{"compound": "CuAg₅ (103) surface", "space_group": "#123", "method": "DFT-r2SCAN", "work function [eV]": 4.5}